First-principles data

1. dangling bond of N3≡Si• type near the Si₃N₄ interface with both polar faces of Al₀.₂₅Ga₀.₇₅N, 1.0 Å into the amorphous Si3N4 from interface 2, the N face, (000-1), of Al0.25Ga0.75N against Si3N4, total charge 0, reaction: Si-H + NH3 → Si-NH2 + H2: HISS (remark: one path at one site in one model; not checked against measurements) forward activation energy 2.26 eV, activation energy for the reverse reaction, Ea,r 1.36 eV, ΔE_rxn 0.90 eV